Simulation summary

compound  space group  case  theory  calculated smallest direct gap [eV]
In5AlP4As2  #156  (11-20)-plane biaxial strain: +2%  r2SCAN+D3(BJ)  0.424
CdHgZn2S4  Pm  -  WC  0.856
CaAg2GeS4  I-42m  -  HSE06  1.748
Na2ZnGeTe4  I-4  -  MS2  1.657